Compound; Space group; Case; Method; Remark; Result
barium lanthanum tantalum oxide (Ba2LaTaO6); C2/m; Ti_Ta center; r2SCAN with HSE06 band edges; -; "no. of unpaired e⁻ (charge 0) 1; no. of unpaired e⁻ (charge -1) 0.00; no. of unpaired e⁻ (charge -2) 1"
thorium nitride iodide; P4/nmm; N_i center; HSE06; further charges may be stable; "(3+/1+) level relative to the valence band maximum 1.07 eV; (3+/1+) level's depth below the conduction band minimum 2.64 eV; (1+/1−) level relative to the valence band maximum 1.39 eV; (1+/1−) level's depth below the conduction band minimum 2.32 eV; (1−/3−) level relative to the valence band maximum 3.46 eV; (1−/3−) level's depth below the conduction band minimum 0.25 eV"